At the PBEsol on rescaled r²SCAN geometries level, a free-standing 0.84 nm thick (111) film of PtAl (space group P213) (12 atomic layers, unlike faces with the top one Pt-terminated and cut 0.87 Å above the next Al layer, 300 K, current along [10-1]) (remark: not checked against measurements) shows a width-normalised ballistic conductance for a chemical potential shift of -0.2 eV of 3.88 G₀/nm, a width-normalised ballistic conductance for a chemical potential shift of -0.1 eV of 3.59 G₀/nm, a width-normalised ballistic conductance for a chemical potential shift of +0.1 eV of 2.14 G₀/nm and a width-normalised ballistic conductance for a chemical potential shift of +0.2 eV of 2.44 G₀/nm.
At the HSE06 on r²SCAN+rVV10 geometries level, orthorhombic HfO2 (space group Pbca, antipolar) (coherent with the (111) plane of the polar phase at -2% biaxial strain, in its own most stable orientation) (remark: not checked against measurements) shows an energy difference from the polar Pca2_1 film, E − E_film(Pca2_1) of -21.4 meV per formula unit.
According to r²SCAN+rVV10, single Au adatom on a free-standing pristine 1T-PtS2 monolayer (remark: this method missed its lab check) has an E_ads at the most favorable site, referenced to the isolated atom, positive for binding of 1.39 eV, an energy of the transition state for crossing the sheet, with the free atom as zero of 1.17 eV, a formation energy at the most stable site, referenced to bulk Au of 2.42 eV and a ΔETS for passing through the sheet (ref. bulk Au) of 4.99 eV.
According to r2SCAN, an O atom (bonded to 2 Ga and 1 Zn; 3.03 Å from the defect) at an O vacancy (charge +2; the missing O was bonded to 2 Ga and 1 Zn; nearest metals Zn at 2.6 Å, Ga at 3.0 Å, Zn at 3.1 Å, Ga at 3.1 Å and In at 3.1 Å) in amorphous In-Ga-Zn-O (In:Ga:Zn = 1:1:4) (remark: such values missed their lab check; a learned potential made the glass; includes a lasting rearrangement of the glass) has a ¹⁷O quadrupole coupling constant (C_Q) of 5.49 MHz and an asymmetry parameter η of the electric field gradient tensor of 0.38.